* one Re atom on free-standing graphene with a four-atom hole (one C and its three neighbours): RPBE on r2SCAN+rVV10 geometries (remark: the same calculation in r2SCAN+rVV10 missed its lab check) most favorable site energy, adatom on the perfect sheet as reference -5.31 eV